DFT results

monoclinic Ti$_{2}$PtSe$_{6}$ (space group C2/m), P = 6 GPa | LDA | density of states within about 0.2 eV of the Fermi energy: 0.304 states/eV per atom
tetragonal RhCo$_{2}$Pt$_{2}$Al$_{5}$ (space group P4/mmm) | optB88-vdW | density of states within about 0.2 eV of the Fermi energy: 0.415 states/eV per atom | spin polarization near the Fermi level: 21.20 % | largest on-site spin moment: 0.404 Bohr magnetons
orthorhombic AgTeS$_{2}$ (space group Pmn2$_{1}$), (010) plane strained biaxially by +2%, remaining dimensions unchanged | HISS+SOC | density of states within about 0.2 eV of the Fermi energy: 0.123 states/eV per atom
TaNbO (space group P4mm) | rVV10 | density of states within about 0.2 eV of the Fermi energy: 0.606 states/eV per atom | G$_{H}$: 65.49 GPa | isotropic Young's modulus in the Voigt–Reuss–Hill (VRH) scheme: 178.6 GPa | second-order elastic constant C$_{11}$: 300.4 GPa | second-order elastic constant C$_{12}$: 214.8 GPa | second-order elastic constant C$_{13}$: 147.1 GPa
monoclinic RhAu$_{5}$ (space group C2/m) | N12 | density of states within about 0.2 eV of the Fermi energy: 0.671 states/eV per atom
tetragonal Pt$_{2}$VNiGe$_{2}$ (space group P$\bar{4}$m2) | vdW-DF-C09 | density of states within about 0.2 eV of the Fermi energy: 0.992 states/eV per atom | spin polarization near the Fermi level: 19.06 % | largest on-site spin moment: 1.088 Bohr magnetons
tetragonal Nb$_{5}$WCo$_{4}$ (space group P4/mmm), +0.75% uniaxial deformation along [001] | GGA-PBEsol | density of states within about 0.2 eV of the Fermi energy: 1.143 states/eV per atom | elastic strain energy: 0.674 meV per atom | uniaxial tensile stress (negative in compression): 1.847 GPa
monoclinic TlFeSe$_{2}$ (space group C2/m), uniaxial [010] strain of -3%, laterally clamped | GGA-PBEsol (remark: not the ground state; doubtful) | density of states within about 0.2 eV of the Fermi energy: 0.631 states/eV per atom | elastic strain energy: 8.010 meV per atom | uniaxial tensile stress (negative in compression): -3.811 GPa
trigonal NiCu$_{5}$Al$_{4}$ (space group P3m1) | GGA-PBEsol | density of states within about 0.2 eV of the Fermi energy: 0.477 states/eV per atom | spin polarization near the Fermi level: -8.10 % | largest on-site spin moment: 0.194 Bohr magnetons
tetragonal Ba$_{2}$Ga$_{3}$Al$_{4}$Ge (space group P$\bar{4}$m2), +1.5% equibiaxial strain in (001) | GGA-PBEsol | density of states within about 0.2 eV of the Fermi energy: 0.243 states/eV per atom | elastic strain energy: 3.050 meV per atom | avg. in-plane stress (+ = tension): 1.474 GPa
In2Ga2N3As (space group Pm) | GGA-PBEsol | density of states within about 0.2 eV of the Fermi energy: 0.110 states/eV per atom
Cu2NiSn (space group P4/nmm), on the lattice of Ag2NiSn | LDA | density of states within about 0.2 eV of the Fermi energy: 0.545 states/eV per atom